DFT results

Calculations on C on Si's site next to interstitial N in diamond cubic Si (space group Fd-3m) (charge 0, spin 1/2, about C1 symmetry, nucleus: Si with 1 N at 1.79 Å and 3 Si at 2.33 to 2.45 Å, 3.05 Å from the atom with the most spin) with hybrid DFT (HSE06) (remark: the isotropic part lacks core polarization) yield a ²⁹Si A-tensor principal component of least magnitude of -50.5 MHz, a ²⁹Si A-tensor principal component of second-largest magnitude of -51.3 MHz and a ²⁹Si A-tensor eigenvalue of greatest magnitude of -56.1 MHz.
With ωB97M-V//ωB97X-D3(BJ), we obtain for the gas-phase abstraction Ru(C6H6)(chd) + NH2 → Ru(cyclo[CH2CHCHCHCHCH])(C6H6) + NH3 (chd: 1,3-cyclohexadiene) (remark: this method missed its lab check on activation energies) an enthalpic barrier at 298 K from infinitely separated reactants along the doublet reaction path of 11.4 kJ/mol.
With hybrid DFT (HSE06), we obtain for Cu<sub>Hf</sub> in Hf1 O4 Zr1 (space group Pc, #7) (polar orthorhombic, layer-by-layer Hf/Zr ordering on (001), defect charge 0, total spin 3/2, defect point group ≈ C1) (remark: a lower, rearranged state exists) a net spin magnetization summed over all Cu sites of 1.03 electrons, a net spin magnetization summed over all Hf sites of -0.01 electrons, a net spin magnetization summed over all O sites of 2.00 electrons and a net spin magnetization summed over all Zr sites of -0.02 electrons.
With HSE06 on r²SCAN+rVV10 geometries, we obtain for the anatase polymorph of TiO<sub>2</sub> with substitution of 1 Ti by B and 1 O by F in every 8 formula units (most stable configuration found, fully relaxed cell) (remark: the same calculation in r2SCAN+rVV10 missed its lab check; these methods wrongly put other TiO2 phases below rutile) an E<sub>rel</sub> (rutile reference) of -27.5 meV per formula unit.
Calculations on the fourth transition state in the aqueous cleavage of the Si-O bond of Si(OH)F2-OSiH3 (a cluster model of SiO2) by water (helped by NH4⁺) (3 further explicit waters, etchant at 1 mol/L, associative path; at this point: Si-O breaks) with ωB97M-V/SMD//B3LYP-D4 yield a Si-O Wiberg bond order (bond to the leaving group) of 0.26, an IAO net charge q(Si) of the central atom of 1.99 e and a charge of the departing O atom in the intrinsic atomic orbital basis of -0.86 e.
Calculations on an As_2O≡Ga• centre near the interface of Al<sub>2</sub>O<sub>3</sub> on Ga-terminated GaAs(001) (0.5 Å into the GaAs from interface 2, the lower cation-terminated (001) face of GaAs against Al2O3, total charge +1, reaction: Ga-H + H in a bond of the channel → bare Ga + H2) with r²SCAN + harmonic transition-state theory (remark: one path at one site in one model; the bonds that change differ from those named; the reactants have a lower arrangement; only H's modes are counted; no tunnelling; not checked against measurements) yield a factor by which the forward reaction is faster with hydrogen than with deuterium at 125 °C of 2.3 and a factor by which the forward reaction is faster with hydrogen than with deuterium at 400 °C of 1.8.
With RPBE//rev-vdW-DF2, we obtain for atomic Si adsorbed on Si-terminated CoSi2(111) precovered with 16.1 Si per nm² (1.49 nm² of surface per periodic cell) (remark: the same calculation in rev-vdW-DF2 missed its lab check on clean surfaces; the clean surface's cell may differ in width) an adsorption energy difference from the bare surface (positive if weaker) of 0.58 eV.
With rev-vdW-DF2, we obtain for one Nb atom on free-standing pristine monolayer 1H-TaS2 (at the transition state for passing through) an out-of-plane distance from the center plane of the sheet of 0.71 Å, a Bader partial charge of niobium of 1.31 e, a Hirshfeld moment on Nb of 0.00 μ_B, a net magnetic moment (spin) of 0 μ_B, a nearest-neighbor Nb–S distance of 2.33 Å and a nearest-neighbor Nb–Ta distance of 2.68 Å.
With LAK on r²SCAN geometries, we obtain for In2O3 (Ia-3) with Sb on 3.12% of the In sites (9.5×10²⁰ cm⁻³) (periodic array of neutral dopants, site beside 6 O, at the undoped r2SCAN lattice, site symmetry -3, no spin-orbit coupling) (remark: not checked against measurements; another form is close in energy, and other methods may prefer it) a change in energy with doping of the lowest level arising from valence band edge splitting of -0.354 eV, a lowest-sublevel spectral weight of the split valence band edge E<sub>v</sub> of 9 %, an energy of the second-lowest VBM-derived level in the doped crystal relative to the undoped VBM of -0.033 eV and a spectral weight carried by the second-lowest component of the split valence band maximum of 85 %.
Calculations on an O atom (in O3; bonded to 2 O) of reacted O3 (turned into CH3O3 (with CH3 from the slab, on Si)) on α-cristobalite SiO<sub>2</sub>(101) surface with 2.4 OSi(CH3)3 and 2.4 OH groups per nm² (coverage = 0.61/nm2) with HSE06 ΔSCF on r²SCAN+rVV10 geometries (remark: not checked against measurements; one of several forms of this termination; other products may be lower; less sure, as electrons probably drifted into a level that the hole pulls down) yield a chemical shift ΔE<sub>b</sub> of the oxygen 1s binding energy relative to oxygen bonded to oxygen in O<sub>3</sub> vapour of -1.76 eV.
Calculations on one H2O molecule in Si<sub>30</sub>C<sub>10</sub>O<sub>55</sub>H<sub>30</sub> model of organosilicate glass (SiCOH) with a methyl-to-silicon ratio of 1:3 (one amorphous cell, at its Si13O13 ring bottleneck, nearest atom 1.35 Å from the center in the gas-free matrix, minimum penetrant–matrix distance H–O 1.80 Å) with rev-vdW-DF2 on r²SCAN+rVV10 geometries (remark: not checked against measurements; the glass is a bond-switching model; one of the path's saddles is unconfirmed, so the barrier may be too low; a lower path may be missing) yield a permeation energy barrier ΔE<sub>perm</sub> (top of the easiest pathway through the glass, with the free gas as zero) of 0.07 eV and a diffusion activation energy E<sub>D</sub> (maximum along the most favourable pathway through the glass, measured from the most stable site) of 0.49 eV.
Calculations on Al<sub>Ge</sub> in zincblende GeSi (space group F-43m, #216) (ordered structure, -1 charge state, defect concentration 1×10²⁰ cm⁻³, electron-phonon scattering neglected) with HSE06 (partly with r²SCAN force constants) + T-matrix and Boltzmann transport (remark: the same calculation in r2SCAN missed its lab check on dopants that give free carriers; the real, disordered material conducts heat much less well) yield a κ<sub>L</sub> reduction at 300 K of 32 % and a 1/κ<sub>defective</sub> − 1/κ<sub>pristine</sub> at 300 K of 3.6 m K/kW.